AlH(CH3)F adsorbed on Al/Ru-terminated RuAl(110); rev-vdW-DF2 (remark: some starts fell apart, so it may be short-lived); aluminum–fluorine bond length in the adsorbate 1.83 angstrom; aluminum–hydrogen bond length in the adsorbate 1.93 angstrom